Simulation summary

Calculations on a Zn atom (bonded to 3 O; to 4 O without the defect; 2.16 Å from the defect) at an O vacancy (charge 0; the missing O was bonded to 1 In, 1 Ga and 2 Zn; nearest metals Ga at 1.5 Å, In at 1.9 Å, Zn at 2.2 Å, Zn at 2.5 Å and In at 3.5 Å) in amorphous InGaZnO4 (cooled at 270 K/ps) with DFT-r2SCAN (remark: such values missed their lab check; a learned potential made the glass) yield a ⁶⁷Zn quadrupolar coupling constant C_Q of 43.8 MHz and a quadrupolar asymmetry parameter ηQ of 0.70.